Formula  Symmetry  Case  Functional  Remark  Surface formation energy [J/m2]  experimental value
rocksalt hafnium carbide  -  (110)-oriented surface, film 4.9 angstroms in thickness  PBEsol  doubtful: it includes the strain energy of another functional's geometry  4.01  HfC (phase not stated): mean surface energy = 2.13 J/m² (1723 K, multiphase equilibrium)
In2AlSb3  I-4m2, #119  (100)-oriented surface, film 6.8 angstroms in thickness  SevenNet-0 (machine-learned potential)  -  0.34  -
AgCu2Sn  P-6m2, #187  (11-20)-oriented surface, film 4.1 angstroms in thickness  rev-vdW-DF2  doubtful: it includes the strain energy of another functional's geometry  0.95  -
cubic niobium carbide  -  (001)-oriented surface, film 11.2 angstroms in thickness  SevenNet-l3i5 (machine-learned potential)  -  1.58  NbC (Fm-3m): mean surface energy = 2.35 J/m²
TaNbP2  Imm2, #44  (010)-oriented surface, film 10.0 angstroms in thickness  PBEsol  -  3.01  -
marcasite iron ditelluride  Pnnm, #58  (001)-oriented surface, film 9.7 angstroms in thickness  LDA  doubtful: it includes the strain energy of another functional's geometry  1.22  -
MgZn2O3  Imm2, #44  (010)-oriented surface, film 4.9 angstroms in thickness  SevenNet-l3i5 (machine-learned potential)  -  0.91  -
Si2GeN4  P21/m, #11  (010)-oriented surface, film 5.9 angstroms in thickness  PBEsol  -  2.52  -
Cu3Sn  P63/mmc  (0001) surface, 8.5 Å film  PBEsol  -  1.13  -
fcc ruthenium  -  (111)-oriented surface, film 8.7 angstroms in thickness  PBEsol  -  2.84  -
monoclinic copper germanium sulfide  -  (010)-oriented surface, film 5.6 angstroms in thickness  PW91  doubtful: it includes the strain energy of another functional's geometry  0.44  -
OsSb2  Pnnm  (100) surface, 6.0 Å film  PBEsol  -  2.06  -
TiMo3C2N2  P-3m1, #164  (11-20)-oriented surface, film 7.1 angstroms in thickness  MACE-MPA-0 (machine-learned potential)  -  2.25  -
LaCuAl3  I4mm  (100) surface, 6.5 Å film  PBE  -  1.27  -
Co3Cu  Pm-3m, #221  (111)-oriented surface, film 8.2 angstroms in thickness  PBEsol  doubtful: it includes the strain energy of another functional's geometry  2.17  -
ReFe3  P63/mmc, #194  (0001)-oriented surface, film 8.0 angstroms in thickness  r2SCAN  doubtful  3.31  -
FeCoB2  Amm2, #38  (010)-oriented surface, film 7.2 angstroms in thickness  PBE  -  3.19  -
C11b molybdenum disilicide  -  (001)-oriented surface, film 3.9 angstroms in thickness  WC  doubtful: it includes the strain energy of another functional's geometry  2.48  -
LaCuOSe  P4/nmm  (100) surface, 6.0 Å film  RPBE  doubtful: it includes the strain energy of another functional's geometry  0.72  -
Zr3CN2  Immm  (001) surface, 9.9 Å film  PW91  doubtful: it includes the strain energy of another functional's geometry  2.37  -
vacancy-ordered double perovskite cesium hafnium chloride  -  (111)-oriented surface, film 11.9 angstroms in thickness  SevenNet-l3i5 (machine-learned potential)  -  0.04  -
alpha-quartz germanium dioxide  P3221, #154  (0001)-oriented surface, film 9.5 angstroms in thickness  PBE+D3(BJ)  doubtful: it includes the strain energy of another functional's geometry  0.87  -
K4SeTe  R-3m, #166  (11-20)-oriented surface, film 5.6 angstroms in thickness  PBEsol+D3(BJ)  doubtful: it includes the strain energy of another functional's geometry  0.34  -
Mn  Fm-3m  (111) surface, 14.0 Å film  MEAM (force field)  -  1.33  -
FeNiP4  P2/m, #10  (110)-oriented surface, film 7.5 angstroms in thickness  PBEsol  doubtful  1.12  -
lanthanum silver oxysulfide (LaAgOS)  P4/nmm, #129  (100)-oriented surface, film 12.3 angstroms in thickness  PBE  -  0.77  -
CrB-type scandium monosilicide  -  (001)-oriented surface, film 5.5 angstroms in thickness  PBE  doubtful: it includes the strain energy of another functional's geometry  1.45  -
TaNb4Ru5  C2/m, #12  (100)-oriented surface, film 13.2 angstroms in thickness  PBEsol  -  2.66  -
MgScAlO4  R3m  (11-20) surface, 4.9 Å film  revPBE  doubtful: it includes the strain energy of another functional's geometry  1.28  -
alpha-germanium telluride  R3m, #160  (11-20)-oriented surface, film 8.3 angstroms in thickness  PBEsol  -  0.32  -
NiAs-type chromium antimonide  -  (11-20)-oriented surface, film 8.0 angstroms in thickness  LDA  doubtful: it includes the strain energy of another functional's geometry  1.31  -
rocksalt zirconium nitride  Fm-3m, #225  (001)-oriented surface, film 9.1 angstroms in thickness  PBEsol  -  1.66  -